With B3LYP-D4/C-PCM, we obtain for the transition state in the aqueous cleavage of the Ta-O bond of TaO(OH)2-OTaO(OH)2 (a cluster model of Ta2O5) by water (4 further explicit waters, in pure water, hydrolysis; at this point: Ta-O breaks) a Ta-O bond distance (bond to the leaving group) of 2.930 Å and an abs(ν_imag) of 65 1/cm.